Simulation summary

| Compound | Space group | System | Functional | Result |
|---|---|---|---|---|
| scheelite-type lutetium orthovanadate | - | (112) slab, O-terminated, with 2 O beneath, from the bulk band edges | DFT-HSE06 | conduction band minimum below the vacuum level 4.30 eV |
| olivine-type Mg2GeS4 | - | (201) slab, terminated by S (out of 3 S), with half a plane of Mg, MgS, 2 S (out of 3 S) and Ge beneath | DFT-r2SCAN | outward displacement of the outermost S atoms relative to the slab centre 0.09 Å |
| Y5Si2Bi | I4/mcm, no. 140 | neutral silicon-site vacancy, Si-rich | DFT-r2SCAN | ΔE_f without atomic relaxation 2.91 eV; change in net magnetic moment 1.6 μB |
| CrSnO4 | P21/c | (001) surface, ending in O over O and CrSn, from the bulk band edges | DFT-HSE06 | conduction band minimum below the vacuum level 6.31 eV |